We ran PBEsol on r2SCAN+rVV10 geometries on a ferroelectric o-phase (Pca21) ZrO2 (111) layer between two grounded Ru (0001) contacts (6 cation planes thick, hcp Ru strained to fit the film, abrupt single-domain model, polarization counted from cubic fluorite, with 1/2 O removed and 1/2 N added for each outermost cation at its top interface, polarized toward the top interface) (remark: not checked against measurements) and found that its shift of the top interface's electron barrier from the stoichiometric interface's is -0.35 eV.